At the GGA-PBEsol level, rutile-type silica (remark: doubtful) shows an energy relative to the P6322 phase of 38.18 meV per atom.